Simulation summary

crystal & space group & system & theory & result \\
\hline
KGa3 & F222, No. 22 & neutral vacant gallium site (Va_{Ga}) (4-fold site), 24-atom cell & GGA-PBEsol & calculated gap between the highest occupied and lowest unoccupied levels 0.000 eV \\
Sc4InAlN6 & Pmm2 & Sn substituting for In, 1 in 4 & r²SCAN & a-axis length 3.146 angstrom; b 4.487 angstrom; cell parameter along the c axis 9.419 angstrom; ⟨d⟩ from the doped site to its 6 NNs 2.195 angstrom; atomic volume change ΔΩ/Ω0 -0.346 % \\
(110)-oriented Zr4Zn3Al surface & P4/mmm, No. 123 & 8.6 Å film & SevenNet-l3i5 (machine-learned potential) & γ_surf 1.19 J/m^2 \\
Ba3Pd4Zn4 & I-43m & (001) surface, 7.9 Å film & r2SCAN+SOC & workfunction 3.70 eV \\